Simulation summary

Compound, Symmetry, Functional, Remark, Result
Ir4LiCsSi4, P4mm, GGA-PBE, -, volumetric mass density 8.36 g cm⁻³; E_hull (compound itself excluded from the hull) 131 meV/atom; E_coh per atom 5.45 eV per atom; DOS at E_F 0.39 per eV per atom
cadmium-doped InP with a dopant concentration of 1×10¹³ cm⁻³ under an applied strain of +0.3%, -, VASP (r2SCAN), -, dopant ionization energy 45.9 meV; rms radius r_rms 2.33 nm; impurity freeze-out temperature 51.8 K
Ga8Mg7Y6O28, P-1, r²SCAN, -, magnetic moment per atom 0.00 Bohr magnetons per atom
"AlSb grown in a hydrogen ambient (10^−1 bar, 540 °C, anion share 0.5) with Mg at a doping level of 10^17.6 cm⁻³ and given a post-growth anneal at 450 °C", -, our DFT code (r2SCAN), an upper limit, common logarithm of the compensating charge per cubic centimetre 12